Crystal; Space group; Case; Functional; Remark; Result
Heusler TiCo2Sn(110) surface; -; 4.2 Å thick film; r²SCAN; doubtful; "electronic DOS in a window of about ±0.2 eV centered on the Fermi energy 0.761 states/eV per atom; spin polarization around the Fermi energy -27.87 %; highest spin magnetic moment among all atomic sites 1.033 Bohr magnetons"
Ta2Nb4AsP5; Cm; neutral As self-interstitial (As_{i}), 36-atom supercell; GGA-PBEsol; -; calculated ε(lowest unoccupied) − ε(highest occupied) 0.000 eV
iron trigallide(001) surface; P42/mnm; 9.7 Å thick film; SCAN; doubtful: the cells may be in different spin or electronic states, so their differences needn't come from the stated change; net magnetic moment μ 0.43 μ_B/atom
TiRuO4; Cmmm; (010) surface, 13.3 Å film; GGA-PBE; -; net magnetic moment μ 0.22 μ_B/atom